DFT results

AgPtRu<sub>2</sub> [P3m1, trigonal], point defect Au<sub>Ru</sub> (site 5 of 6), 5.56% Au substitution
functional: r2SCAN
density of states within about 0.4 eV of the Fermi level: 0.723 states/eV per atom

Te [P4/mmm], Se substituting for Te (site 1 of 2), 6.25% Se
functional: PBE+D3(BJ)
remark: doubtful
density of states within about 0.4 eV of the Fermi level: 0.551 states/eV per atom

ordered Ga<sub>0.25</sub>Al<sub>0.75</sub>As [C2/m, monoclinic], ε<sub>biaxial</sub> = -1.2%, strain plane (11-20)
functional: LDA
density of states within about 0.4 eV of the Fermi level: 0.300 states/eV per atom

Al<sub>5</sub>Ni<sub>3</sub> [C2/m, monoclinic]
functional: r2SCAN
density of states within about 0.4 eV of the Fermi level: 0.375 states/eV per atom

PdS<sub>3</sub>Se<sub>3</sub>Ta<sub>2</sub>, 2D sheet
functional: AM05
density of states within about 0.4 eV of the Fermi level: 0.161 states/eV per atom

ordered Na<sub>0.5</sub>Li<sub>0.5</sub>ScTe<sub>2</sub> [P4/mmm, tetragonal]
functional: PBE
density of states within about 0.4 eV of the Fermi level: 0.222 states/eV per atom

ordered Zr<sub>0.5</sub>Ti<sub>0.5</sub>N [P-6m2, hexagonal], point defect Va<sub>Ti</sub><sup>×</sup>, 36-atom simulation cell
functional: optB88-vdW
density of states within about 0.4 eV of the Fermi level: 0.318 states/eV per atom

CSi<sub>3</sub> [P-4m2, tetragonal], point defect P<sub>Si</sub> (next to 2 C), 4.17% P substitution
functional: PBE+D4
density of states within about 0.4 eV of the Fermi level: 0.106 states/eV per atom

WGeSi [I4mm], Al substituting for Ge, 1 in 9
functional: AM05
density of states within about 0.4 eV of the Fermi level: 0.216 states/eV per atom

Cu<sub>5</sub>Mg<sub>3</sub> [C222, orthorhombic], point defect Va<sub>Mg</sub><sup>×</sup> (next to 8 Cu and 4 Mg), 32-atom simulation cell
functional: revPBE+D3(BJ)
density of states within about 0.4 eV of the Fermi level: 0.301 states/eV per atom

NbSSe<sub>3</sub>W [P3m1, trigonal], point defect Va<sub>Nb</sub><sup>×</sup>, 24-atom simulation cell
functional: LDA
density of states within about 0.4 eV of the Fermi level: 0.293 states/eV per atom

MoSiC2 [P63mc], N substituting for C (next to 3 Mo and 1 Si), 1 in 16
functional: PBE
remark: doubtful: the average over energy may be far from the value at the Fermi level itself, and can even change the other way
density of states within about 0.4 eV of the Fermi level: 0.515 states/eV per atom

AlB<sub>2</sub>N<sub>2</sub>P [Imm2, orthorhombic], point defect Va<sub>P</sub><sup>×</sup>, 30-atom simulation cell
functional: PBEsol
density of states within about 0.4 eV of the Fermi level: 0.120 states/eV per atom

SiRu [P4/mmm], Pt substituting for Ru, under -0.8% of biaxial strain in the (001) plane, 1 in 16
functional: PBEsol
remark: doubtful
density of states within about 0.4 eV of the Fermi level: 0.269 states/eV per atom

TiNbAlC [P-3m1], neutral C interstitial, 32-atom cell
functional: PBEsol
density of states within about 0.4 eV of the Fermi level: 0.387 states/eV per atom

Cu3Au-type CdPt<sub>3</sub>
functional: PBEsol
density of states within about 0.4 eV of the Fermi level: 0.799 states/eV per atom